[harmonic transition-state theory on RPBE//rev-vdW-DF2] the reaction Al(CH3CH(CH2)CH3)2Cl* → Al(CH3CH(CH2)CH3)Cl* + CH3CH(CH2)CH3* on Al-terminated γ-TiAl(110) (remark: no saddle, as the path falls straight to the products): log10 of the rate constant of the forward reaction in s⁻¹ at 200 °C = 13.0, log10 of the rate constant of the forward reaction in s⁻¹ at 300 °C = 13.1, log10 of the rate constant of the forward reaction in s⁻¹ at 400 °C = 13.1, 300 °C reverse rate constant per site at unit coverages, log10(k/s⁻¹) = 8.5, log₁₀ of the surface reaction probability per collision from the gas phase at 300 °C = -5.4
[HSE06 (partly with r2SCAN force constants) + T-matrix and Boltzmann transport] cubic BAs (F-43m), Fe on B's site, neutral, 1 unpaired electron, 1e20 defects/cm³ (remark: the same calculation in r2SCAN missed its lab check; leaves out scattering by the defect's spin or reorientation; rough, as its spin state depends on the k-points): phonon thermal conductivity at room temperature with mean free paths limited to 20 nm by boundary scattering = 16.6 W m⁻¹ K⁻¹, phonon thermal conductivity at room temperature with mean free paths limited to 100 nm by boundary scattering = 37.0 W m⁻¹ K⁻¹, phonon thermal conductivity at room temperature with mean free paths limited to 1000 nm by boundary scattering = 55.7 W m⁻¹ K⁻¹
[RPBE//rev-vdW-DF2] SiHCH3* → SiCH3* + H* on Cu(111) (remark: not checked against measurements): reaction energy with each species adsorbed separately = -0.07 eV
[DD-PBE0] V_O containing one H in amorphous In_4Ga_1Zn_1O_x (remark: a learned potential made the glass; not checked against measurements; leaves out sites that trap nothing; some of its traps are shallow in r2SCAN, and may ionise in a larger cell): standard deviation among sites of the thermodynamic charge transition level (+1/-1) = 0.29 eV, σ of ε(+1/-1) over sites, after any downhill hop at each charge = 0.32 eV
[transition-state theory on HSE06-D3(BJ)//r2SCAN+rVV10 (no better than guessing on published processes)] Cu2O(100) with 5.6 bridging OH per nm² (a model of copper's native oxide) versus amorphous SiO2 with 4.1 OH per nm², initial uptake of MoCl5 after the inhibitor butylphosphonic acid (100 Pa; a layer with a one-molecule gap in each cell wherever it stays), precursor at 10 Pa (remark: r2SCAN+rVV10 missed its lab check on sticking probabilities; first steps on ideal surfaces, not a film's selectivity; one patch of a glass that a learned potential made; the slab has a lower form; this approach missed its lab check on selectivity; uptake on oxidised Cu is rough): base-10 logarithm of the oxidized-Cu-to-SiO2 uptake rate ratio at 250 °C = -8.5, base-10 logarithm of the oxidized-Cu-to-SiO2 uptake rate ratio at 400 °C = -6.8, base-10 logarithm of the oxidized-Cu-to-SiO2 uptake rate ratio at 550 °C = -5.6
[PBE0-D3(BJ)] gaseous Ti(OMe)4(AsH3): Ti-L bond length (L bound through O) = 1.792 Å, Ti-L bond length (L bound through As) = 3.836 Å, intrinsic atomic orbital (IAO) charge of the central Ti atom = 1.50 e, q_Bader(Ti), central atom = 2.32 e
[r2SCAN+rVV10] slab model of the antipolar orthorhombic Pbca ZrO2 (001) surface (free-standing, 6 cation layers), indexed on a 10.1 × 5.3 × 5.1 Å cell, at +1.5% biaxial strain, bare (remark: not checked against measurements): avg. cation Bader charge, cation layer no. 1 from surface, avg. of both faces = 2.59 e, avg. cation Bader charge, cation layer no. 2 from surface, avg. of both faces = 2.67 e, avg. cation Bader charge, cation layer no. 3 from surface, avg. of both faces = 2.68 e
[rev-vdW-DF2] W(CO)6 on a TiN(111) slab whose next N layer is fully exchanged for O, coverage 1.08 per nm², intact (remark: not checked against measurements; an idealized termination): adsorption energy (negative if bound) = -0.35 eV